At the HSE06 + Boltzmann transport with a constant mean free path level, intermetallic Li$_{3}$Pd in Fm$\bar{3}$m (crystal structure from r2SCAN) (remark: the same calculation in r2SCAN missed its lab check) shows an ordinary R$_{H}$ (295 K, B → 0) of 2.78 ×10⁻¹⁰ m³/C. According to LAK + Boltzmann transport with a constant mean free path, BaIr$_{2}$P$_{2}$ (barium iridium phosphide) in I4/mmm (crystal structure from r2SCAN) (remark: the same calculation in r2SCAN missed its lab check; a component's sign depends on the scattering that is assumed) has an ordinary R$_{H}$ at 295 K (H ∥ a, low-field limit, negative if electron-like) of -1.26 ×10⁻¹⁰ m³/C, a 295 K low-field ordinary Hall coefficient (B along c, electrons negative, holes positive) of 0.226 ×10⁻¹⁰ m³/C and a low-field ordinary Hall constant at 295 K, averaged over field directions (positive if hole-like) of -0.767 ×10⁻¹⁰ m³/C. According to r2SCAN + Boltzmann transport with a constant relaxation time, niobium subcarbide in P$\bar{3}$m1 (crystal structure from r2SCAN) (remark: this method missed its lab check on Hall coefficients for a constant mean free path; the lattice has imaginary phonons at 295 K in one or more functionals) has an ordinary R$_{H}$ at 295 K (H ∥ a, low-field limit, negative if electron-like) of -35.7 ×10⁻¹⁰ m³/C, a 295 K low-field ordinary Hall coefficient (B along c, electrons negative, holes positive) of -25.8 ×10⁻¹⁰ m³/C and a low-field ordinary Hall constant at 295 K, averaged over field directions (positive if hole-like) of -32.4 ×10⁻¹⁰ m³/C. According to HSE06 + Boltzmann transport with a constant relaxation time, intermetallic BaPt$_{2}$Ga$_{2}$ in P2$_{1}$/c (r²SCAN geometry, b < c < a setting) (remark: the same calculation in r2SCAN missed its lab check on Hall coefficients for a constant mean free path; a component's sign depends on the scattering that is assumed; so anisotropic that a polycrystal's value can lie far from the mean) has a low-field ordinary Hall constant at 295 K, averaged over field directions (positive if hole-like) of 12.3 ×10⁻¹⁰ m³/C. According to r2SCAN+SOC + Boltzmann transport with a constant mean free path, filled β-Mn-type Mo$_{3}$Pt$_{2}$N (crystal structure from r2SCAN) (remark: the same calculation in r2SCAN missed its lab check) has an ordinary R$_{H}$ (295 K, B → 0) of -4.78 ×10⁻¹⁰ m³/C. At the LAK + Boltzmann transport with a constant mean free path level, Y$_{2}$AlGe$_{3}$ (yttrium aluminum germanide) in Pnma (at the r2SCAN equilibrium geometry, lattice constants ordered b < a < c) (remark: the same calculation in r2SCAN missed its lab check; a component's sign depends on the scattering that is assumed; so anisotropic that a polycrystal's value can lie far from the mean) shows an ordinary R$_{H}$ at 295 K (H ∥ a, low-field limit, negative if electron-like) of -7.15 ×10⁻¹⁰ m³/C, an initial slope dρ_H/dB of the ordinary Hall resistivity for B ∥ b at 295 K (negative if electron-like) of -0.481 ×10⁻¹⁰ m³/C, a 295 K low-field ordinary Hall coefficient (B along c, electrons negative, holes positive) of 6.27 ×10⁻¹⁰ m³/C and a low-field ordinary Hall constant at 295 K, averaged over field directions (positive if hole-like) of -0.452 ×10⁻¹⁰ m³/C. According to r2SCAN + Boltzmann transport with electron-phonon scattering, intermetallic RuAl$_{2}$ in I4/mmm (remark: this method missed its lab check on Hall coefficients for a constant mean free path; its Fermi surface is small, so slight doping could change this greatly; it has a gap, or nearly one, in some functional, so may be no metal) has an ordinary R$_{H}$ at 295 K (H ∥ a, low-field limit, negative if electron-like) of 1270 ×10⁻¹⁰ m³/C, a 295 K low-field ordinary Hall coefficient (B along c, electrons negative, holes positive) of 1030 ×10⁻¹⁰ m³/C, a low-field ordinary Hall constant at 295 K, averaged over field directions (positive if hole-like) of 1190 ×10⁻¹⁰ m³/C and a μ$_{Hall}$ (295 K, e-ph scattering only, from direction-averaged quantities) of 1400 cm²/(V s). According to LAK + Boltzmann transport with a constant relaxation time, NaCl-type yttrium monosulfide (crystal structure from r2SCAN) (remark: the same calculation in r2SCAN missed its lab check on Hall coefficients for a constant mean free path) has an ordinary R$_{H}$ (295 K, B → 0) of -2.24 ×10⁻¹⁰ m³/C. At the LAK + Boltzmann transport with a constant relaxation time level, filled Re3B-type V$_{3}$PN (crystal structure from r2SCAN, cell edges a, c, b in order of increasing length) (remark: the same calculation in r2SCAN missed its lab check on Hall coefficients for a constant mean free path) shows an ordinary R$_{H}$ at 295 K (H ∥ a, low-field limit, negative if electron-like) of -1.96 ×10⁻¹⁰ m³/C, an initial slope dρ_H/dB of the ordinary Hall resistivity for B ∥ b at 295 K (negative if electron-like) of -3.46 ×10⁻¹⁰ m³/C, a 295 K low-field ordinary Hall coefficient (B along c, electrons negative, holes positive) of -4.52 ×10⁻¹⁰ m³/C and a low-field ordinary Hall constant at 295 K, averaged over field directions (positive if hole-like) of -3.31 ×10⁻¹⁰ m³/C. At the HSE06 + Boltzmann transport with a constant mean free path level, CaZnGe (calcium zinc germanide) in P6$_{3}$/mmc (crystal structure from r2SCAN) (remark: the same calculation in r2SCAN missed its lab check; its Fermi surface is small, so slight doping could change this greatly; the mean Hall coefficient's sign depends on the scattering that is assumed) shows an ordinary R$_{H}$ at 295 K (H ∥ a, low-field limit, negative if electron-like) of -240 ×10⁻¹⁰ m³/C, a 295 K low-field ordinary Hall coefficient (B along c, electrons negative, holes positive) of 363 ×10⁻¹⁰ m³/C and a low-field ordinary Hall constant at 295 K, averaged over field directions (positive if hole-like) of -39.2 ×10⁻¹⁰ m³/C. According to HSE06 + Boltzmann transport with a constant relaxation time, CaPtSb (calcium platinum antimonide) in Pnma (at the r2SCAN equilibrium geometry, lattice constants ordered b < a < c) (remark: the same calculation in r2SCAN missed its lab check on Hall coefficients for a constant mean free path; a component's sign depends on the scattering that is assumed; so anisotropic that a polycrystal's value can lie far from the mean) has an ordinary R$_{H}$ at 295 K (H ∥ a, low-field limit, negative if electron-like) of 8.05 ×10⁻¹⁰ m³/C, an initial slope dρ_H/dB of the ordinary Hall resistivity for B ∥ b at 295 K (negative if electron-like) of 0.816 ×10⁻¹⁰ m³/C, a 295 K low-field ordinary Hall coefficient (B along c, electrons negative, holes positive) of 3.87 ×10⁻¹⁰ m³/C and a low-field ordinary Hall constant at 295 K, averaged over field directions (positive if hole-like) of 4.25 ×10⁻¹⁰ m³/C. At the PBEsol + Boltzmann transport with a constant relaxation time level, Ti6O in P-31c (r2SCAN structure) (remark: the same calculation in r2SCAN missed its lab check on Hall coefficients for a constant mean free path) shows an ordinary R$_{H}$ at 295 K (H ∥ a, low-field limit, negative if electron-like) of 3.31 ×10⁻¹⁰ m³/C, a 295 K low-field ordinary Hall coefficient (B along c, electrons negative, holes positive) of -5.74 ×10⁻¹⁰ m³/C and a low-field ordinary Hall constant at 295 K, averaged over field directions (positive if hole-like) of 0.292 ×10⁻¹⁰ m³/C. According to HSE06 + Boltzmann transport with a constant relaxation time, YCo$_{2}$Si$_{2}$ (yttrium cobalt silicide) in I4/mmm (crystal structure from r2SCAN) (remark: the same calculation in r2SCAN missed its lab check on Hall coefficients for a constant mean free path; a component's sign depends on the scattering that is assumed) has an ordinary R$_{H}$ at 295 K (H ∥ a, low-field limit, negative if electron-like) of 4.15 ×10⁻¹⁰ m³/C, a 295 K low-field ordinary Hall coefficient (B along c, electrons negative, holes positive) of 2.40 ×10⁻¹⁰ m³/C and a low-field ordinary Hall constant at 295 K, averaged over field directions (positive if hole-like) of 3.57 ×10⁻¹⁰ m³/C. At the RPBE + Boltzmann transport with electron-phonon scattering level, metallic rhodium (remark: the same calculation in r2SCAN missed its lab check on Hall coefficients for a constant mean free path) shows an ordinary R$_{H}$ (295 K, B → 0) of 0.750 ×10⁻¹⁰ m³/C and a Hall mobility limited by electron-phonon scattering at T = 295 K of 15 cm²/(V s). According to LAK + Boltzmann transport with a constant relaxation time, Laves phase CsBi2 in Fd-3m (r2SCAN structure) (remark: the same calculation in r2SCAN missed its lab check on Hall coefficients for a constant mean free path; without dispersion, so weakly bound layers or chains may lie too far apart) has an ordinary R$_{H}$ (295 K, B → 0) of -0.709 ×10⁻¹⁰ m³/C. According to LAK + Boltzmann transport with a constant relaxation time, intermetallic Li$_{2}$CdPb in Fm$\bar{3}$m (crystal structure from r2SCAN) (remark: the same calculation in r2SCAN missed its lab check on Hall coefficients for a constant mean free path; the mean Hall coefficient's sign depends on the scattering that is assumed) has an ordinary R$_{H}$ (295 K, B → 0) of -0.462 ×10⁻¹⁰ m³/C.